Computed values

Calculations on [Ga(C10H13N2O8)(H2O)]⁰(aq) (octahedral, singlet, ligand bound by 2 amine N and 3 carboxyl O, protonated at carboxyl O; ligand, in any protonation state: ethylenediaminetetraacetate) with B3LYP-D4/C-PCM with 12 explicit outer waters yield an average bond distance between Ga and the carboxyl O of the ligand of 1.976 Å, a mean gallium–amine nitrogen bond length of 2.160 Å, a mean Ga–O(water) bond distance of 1.948 Å, a number of solute–outer water hydrogen bonds with the solute as donor of 2 and a hydrogen-bond number N_HB (donor: outer waters, acceptor: solute) of 7.